Simulation summary

WMo3Ge5Si3 in P4mm, neutral Si-on-Mo antisite defect (next to 9 Ge and 1 Si), supercell size: 48 atoms, reference: pure elements by r²SCAN+SOC (remark: doubtful: it includes the strain energy of another functional's geometry) => formation energy 4.75 eV
Mo4S2Se3Te3 in P1, neutral vacant Mo site (next to 2 S, 1 Se and 3 Te), supercell size: 24 atoms, reference: pure elements by r²SCAN+rVV10+SOC (remark: doubtful: it includes the strain energy of another functional's geometry) => formation energy 4.03 eV
ordered Sn0.0625Ge0.0625Si0.875 in R3m, neutral vacant Si site (site 9 of 14), supercell size: 48 atoms, reference: pure elements by DFT (LDA) (remark: doubtful: it includes the strain energy of another functional's geometry) => formation energy 3.76 eV
CdHg2S3 in C2, neutral Cu in an interstitial position, supercell size: 24 atoms, reference: pure elements by r²SCAN+SOC (remark: doubtful: it includes the strain energy of another functional's geometry) => formation energy 1.46 eV
SrMgCu2Si2 in P-3m1, neutral H in an interstitial position, supercell size: 24 atoms, reference: pure elements by r²SCAN+SOC (remark: doubtful: it includes the strain energy of another functional's geometry) => formation energy -0.32 eV
Ti3CrC4 in R-3m, neutral Ti vacancy (site 2 of 2), 32-atom cell, from the pure elements by DFT-PBEsol => formation energy 8.91 eV
Y2HfP3 in P-3m1, neutral He in an interstitial position, supercell size: 24 atoms, reference: pure elements by DFT-r2SCAN => formation energy 2.25 eV
TlAsSe3 in P2_1, neutral vacant Se site (site 2 of 3), supercell size: 40 atoms, reference: pure elements by DFT (LDA) (remark: doubtful: it includes the strain energy of another functional's geometry) => formation energy 0.55 eV
NaSr4B3N6 in Im-3m, neutral B interstitial, 28-atom cell, from the pure elements by DFT-HSE06 (remark: doubtful: it includes the strain energy of another functional's geometry) => formation energy 3.51 eV
RhPtAl2 in Cmmm, neutral Al-on-Pt antisite defect, supercell size: 32 atoms, reference: pure elements by PET-MAD-S 1.6 (machine-learned potential) => formation energy 2.10 eV
PBr5 in Pbcm, neutral vacant Br site (site 1 of 4), 48-site supercell, μ_Br at the Br-rich limit by MACE-MPA-0 (machine-learned potential) => formation energy 0.83 eV
pyrite-type CdSe2 in Pa-3, neutral vacant Cd site, 24-site supercell, μ_Se at the Se-rich limit by PET-MAD-S 1.6 (machine-learned potential) => formation energy 1.04 eV